DFT results

optB86b-vdW predicts that a neutral B interstitial in monoclinic ScAl$_{2}$B$_{3}$N$_{6}$ [Cm] (36-atom cell, from the pure elements) (remark: doubtful: it includes the strain energy of another functional's geometry) has a formation energy of 0.8 eV.
PET-OMat-S (machine-learned potential) gives a neutral Sb vacancy (site 2 of 4) in In2Al5P3Sb4 [Cm] (42-atom cell, from the pure elements) a formation energy of 3.0 eV.
r2SCAN+rVV10 gives a neutral Ni-on-Si antisite in Hf2NiSi2 [P4/mbm] (30-atom cell, from the pure elements) (remark: doubtful: it includes the strain energy of another functional's geometry) a formation energy of 0.8 eV.
DFT-LDA predicts that a neutral P vacancy (site 2 of 2) in Al4NP2As [Cm] (32-atom cell, from the pure elements) (remark: doubtful: it includes the strain energy of another functional's geometry) has a formation energy of 3.4 eV.
optB88-vdW predicts that neutral Al on the P site (site 7 of 8) in rhombohedral ordered Ga$_{0.375}$Al$_{0.625}$P [R3m] (48-atom cell, from the pure elements) (remark: doubtful: it includes the strain energy of another functional's geometry) has a formation energy of 3.9 eV.
HSE predicts that a neutral N interstitial in BaTa5O8 [P4/m] (28-atom cell, from the pure elements) (remark: doubtful: it includes the strain energy of another functional's geometry) has a formation energy of 0.1 eV.
mBEEF predicts that a neutral vanadium vacancy in rhombohedral Zr$_{2}$V$_{3}$Al [R$\bar{3}$m] (24-atom cell, from the pure elements) (remark: doubtful: it includes the strain energy of another functional's geometry) has a formation energy of 1.8 eV.
SCAN gives a neutral Zr vacancy (6-fold site) in tetragonal Zr$_{3}$Ge$_{2}$ [P4/mbm] (30-atom cell, Zr-rich) (remark: doubtful: it includes the strain energy of another functional's geometry) a formation energy of 3.8 eV.
r²SCAN gives a neutral S vacancy (site 3 of 3) in hexagonal Gd$_{3}$CuSnS$_{7}$ [P6$_{3}$] (24-atom cell, from the pure elements) (remark: doubtful: it includes the strain energy of another functional's geometry) a formation energy of 4.0 eV.
PET-OMat-S (machine-learned potential) gives a neutral Se vacancy (site 1 of 2) in triclinic Y$_{6}$GeP$_{2}$Se$_{3}$ [P$\bar{1}$] (36-atom cell, from the pure elements) a formation energy of 4.3 eV.
DFT-LDA predicts that a neutral Se vacancy (site 2 of 6) in trigonal ordered SnS$_{0.8}$Se$_{1.2}$ [P3m1] (45-atom cell, from the pure elements) (remark: doubtful: it includes the strain energy of another functional's geometry) has a formation energy of 1.3 eV.
r²SCAN predicts that a neutral Cs interstitial in Cs2BiCl5 [I4mm] (32-atom cell, from the pure elements) has a formation energy of -1.1 eV.